Computed values

GaN:Ti (P63mc, [Ti] = 1.2×10²¹ cm⁻³, 2.78% of Ga sites), q = 0 dopants in a periodic supercell, undoped-host r2SCAN lattice parameters, site symmetry Cs, scalar-relativistic
functional: r²SCAN
remark: not checked against measurements; another form is close in energy, and other methods may prefer it; dopant states pin the Fermi level, so the carrier count is an estimate
mean energy of the minority-spin Ti d level in the conduction band above the valence band edge: 4.54 eV
bottom of the minority-spin Ti d level in the conduction band above the valence band edge: 3.97 eV
minority-spin Ti d CB-resonance top, E − E_VBM: 5.03 eV
occupancy of the minority-spin Ti d level in the conduction band: 0.0 %
Ti projection of the minority-spin Ti d-like band in the CB: 56 %